1. NbMnP (Pnma, No. 62), (010)-oriented surface, thickness t = 3.6 Å: r2SCAN net magnetic moment 0.66 μB/atom